{"formula": "Eu2Sc2Pt7Si2", "sg": "Pbam", "xc": "PBE+U", "formation energy [eV per atom]": -1.0}